First-principles data

We ran r2SCAN+rVV10 on a free-standing (101) film of 6 cation layers cut from tetragonal (P42/nmc) ZrO2 (indexed on a 3.6 × 3.6 × 5.2 Å cell, with 2 H2O taken up on each face, doped with 2 Gd for Zr and 1 O vacancy per 45 Å² cell, dopants in the second cation layer) (remark: not checked against measurements; includes a lasting rearrangement of the host) and found that its mean effective coordination number of Gd is 7.6, its mean bond length of Gd is 2.356 Å, its mean Bader charge of Gd is 2.13 e, its shortest distance from Gd to Gd is 3.57 Å, its shortest distance from Gd to O vacancy is 4.04 Å and its mean change in the bond vectors far from the dopants is 0.03 Å.